Computed values

decomposition of adsorbed Co(PF3)2 to adsorbed Co(PF3) and adsorbed PF3 on the Co(0001) surface by optB88-vdW//rev-vdW-DF2 (remark: this method puts whole depositions too far uphill; a bond is so stretched that an adsorbate may be little more than its pieces; a ligand is bound by another atom than usual) -> reaction energy (each species adsorbed separately) -0.10 eV
bare Ru(0001), surface Ru atom (bonded to 9 Ru, and to Br of the adsorbate; level with the adsorbate-free surface's top heavy atom; one of 4 alike) beside intact adsorbed TiBr4, coverage 0.99 per nm² by PBEsol ΔSCF on r2SCAN+rVV10 geometries (remark: its lab check passed, but had no case like this; partly dissociated, with a bond stretched by over 18%) -> core-level Ru 3d5/2 binding energy (from the Fermi level, calibrated to one measured line) 279.67 eV, core-level Ru 3d5/2 binding-energy shift (relative to the substrate's own line) -0.32 eV
bare W(110), (cyclopentadienyl)tris(dimethylamido)hafnium adsorbed on a full inhibitor layer of 3-hexyne (bound by hexyne → C6H9* + ½ H2; 3.4 per nm²), 1.48 nm² cell, gas at 10 Pa by transition-state theory on r2SCAN+rVV10 (remark: not checked against measurements; with estimated vibrations) -> log10 of the equilibrium fractional coverage by the intact molecule, ignoring reactions (250 °C) -8.2
wurtzite ZnO (P63mc), N on O's site next to N on O's site, charge -1, spin 1/2, about Cs symmetry, nucleus: N with 4 Zn at 1.93 to 1.96 Å, part of the defect and with the most spin, mean of 2 alike by HSE06 -> principal ¹⁴N hyperfine value (smallest in size) -0.14 MHz, principal ¹⁴N hyperfine value (middle in size) -0.23 MHz, principal ¹⁴N hyperfine value (largest in size) 58.2 MHz, core-polarization part of the isotropic ¹⁴N hyperfine coupling -20.3 MHz
ionizing electron–CF3CO collision in the gas phase that yields the CF3 cation, a neutral CO fragment and 2 free electrons, parent molecule: trifluoroacetyl radical by CCSD(T)//ωB97X-D3(BJ) (remark: not checked against measurements) -> thermochemical threshold energy at 0 K 9.24 eV
AlN (P63mc, hexagonal), substitutional B solute on the Al site at the (0001) deformation fault (I2), charge 0 by r2SCAN (remark: not checked against measurements) -> segregation energy (on the site nearest the fault plane, negative if bound) 0.083 eV, segregation energy (on the lowest site near the fault, negative if bound) -0.004 eV, change in the fault energy per 1% of sites (estimated for a dilute random solution) -1.6 mJ/m²
amorphous Ga2O3, Ga atom (neighbours O at 1.90, 1.90, 1.92 and 1.98 Å; H at 1.67 Å; nearest metal Ga at 2.74 Å; 1.67 Å from the defect) at an O vacancy holding two H (charge 0; as two H on metals; the missing O was bonded to 4 Ga; nearest metals Ga at 1.8 Å, Ga at 2.1 Å, Ga at 2.2 Å, Ga at 2.3 Å and Ga at 3.2 Å) by HSE06 ΔSCF on r2SCAN geometries (remark: not checked against measurements; a learned potential made the glass) -> core-level Ga 2p binding-energy shift (relative to its element's mean in the defect-free film) -0.17 eV
(Be, Sb) co-doped rutile TiO2 with 1 Be and 2 Sb on Ti sites in 8 formula units, lowest arrangement found, stress-free, space group P1, the ideal rutile cell's axes a ≤ b by r2SCAN+rVV10 (remark: not checked against measurements; the rutile cell is partly reconstructed; the cell is polar, so this may be a frozen ferroelectric's response; undoped rutile TiO2 comes out much too soft; includes local shifts around the defects) -> ionic polarization from formal charges 28.2 μC/cm²
SrSnO3 (perovskite), (001) film at +1% biaxial strain, space group Pnma by DD-PBE0 on r2SCAN+rVV10 geometries (remark: not checked against measurements) -> calculated band gap 3.97 eV
amorphous TiO2 film surface with an areal OH density of 4.1/nm², reaction O-H* + Ru(dmbd)(CO)3 → O-Ru(CO)3(dmbd·H)* (Ru(dmbd)(CO)3 = tricarbonyl(2,3-dimethylbutadiene)ruthenium), 1.46 nm² cell, gas at 10 Pa by transition-state theory on HSE06-D3(BJ)//r2SCAN+rVV10 (remark: r2SCAN+rVV10 missed its lab check on sticking probabilities; a lower path may exist; one patch of a glass that a learned potential made; the product can fall back, so it assumes a further step that takes 1 s) -> log10 of the net rate per site in s⁻¹, ignoring competing reactions (150 °C) -7.3, log10 of the net rate per site in s⁻¹, ignoring competing reactions (250 °C) -8.7, log10 of the net rate per site in s⁻¹, ignoring competing reactions (350 °C) -9.8, log10 of the net rate per site in s⁻¹, ignoring competing reactions (450 °C) -10.5
amorphous Al2O3 film surface with an areal OH density of 7.2/nm², reaction O-H* + MoO2Cl2 → O-MoO2Cl* + HCl at a full inhibitor layer of butylamine (bound by BuNH2 + OH* → C4H10N* + H2O; 3.6 per nm²), 1.11 nm² cell by r2SCAN+rVV10 (remark: not checked against measurements; one patch of a glass that a learned potential made; the slab has a lower form) -> reaction energy (from the separated reactants to the adsorbed products) -0.44 eV
fluorosilicate glass (SiOF) with 7% F (modelled as Si36F8O68), one H2O molecule, at one cell's lowest site, centred 2.85 Å from the nearest atom of the undisturbed glass, closest contact H to F 1.93 Å, at rest by r2SCAN+rVV10 (remark: the glass is a bond-switching model) -> Bader charge of the molecule 0.00 e, longest bond length in the molecule 0.968 Å, largest displacement of an atom of the glass 0.18 Å, strain energy of the glass 0.08 eV
reactant complex of the gas-phase reaction Hf(CH3O)3Cp + cyclo[OSiH2OSiH2OSiH2] → Hf(OSiH2OSiH2OSiH2OCH3)(CH3O)2Cp, singlet; second reactant: a molecular model of a siloxane ring of three Si; surface modeled: silica by PW6B95-D3(BJ)//ωB97X-D3(BJ) (remark: not checked against measurements) -> enthalpy at 298 K relative to the separated reactants -61.3 kJ/mol
amorphous Si2N2O (1.7 NH2/nm², 3.4 OH/nm², 3.4 NH/nm²), reaction O-H* + BCl3 → O-BCl2* + HCl, 1.18 nm² cell by r2SCAN+rVV10 (remark: its edge-sharing tetrahedra may be unusually reactive; one patch of a glass that a learned potential made; the slab has a lower form) -> length of the new B-O bond in the product 1.32 Å
loss of one Cl atom from adsorbed SiHCl3 to the Cu(111) surface, leaving SiHCl2* and Cl* by optB88-vdW//rev-vdW-DF2 (remark: not checked against measurements) -> reaction energy (each species adsorbed separately) -0.40 eV
fragmentation of adsorbed CHCHC into CHC and CH adspecies on Si-terminated t-MoSi2(112) by rev-vdW-DF2 (remark: this method missed its lab check; a much lower path may exist) -> activation barrier from the adsorbed reactant 2.35 eV